DFT results

Si-Si + Cl complex at a regular bond near the Si4O5N2/Si(001) interface, 1.0 Å from interface 1 on the Si side by hybrid DFT (HSE06) (remark: one site in one model; the passivant doesn't stay bonded at the defect; not checked against measurements) => E_bind (isolated Cl atom reference, E_F = E_CBM(Si), > 0 if bound) 2.32 eV
V_N + Cl near the Si2N2O/Si(001) interface, 0.2 Å from interface 1 on the Si side by hybrid DFT (HSE06) (remark: one site in one model; not checked against measurements) => detachment energy of chlorine as a free atom, with the charge state staying at 0 1.93 eV, E_bind (isolated Cl atom reference, E_F = E_CBM(Si), > 0 if bound) 1.56 eV